Simulation summary

TiZnBi2O6 in I4mm / DFT-r2SCAN / spontaneous polarisation 153 μC/cm² / switching barrier upper bound 230 meV/atom / polar well depth upper bound 230 meV/atom / ideal switching field upper bound 34.9 MV/cm / non-polar reference's energy above the crystal 230 meV/atom
Ba2CuB2O6 in C2/m / DFT-r2SCAN / isochoric specific heat at 298 K 0.418 J/(g K)